- ScPtGa(010) (Pnma, no. 62), film thickness 8.7 Å: r2SCAN+SOC average DOS within approximately ±0.2 eV of the Fermi level 0.493 states/eV per atom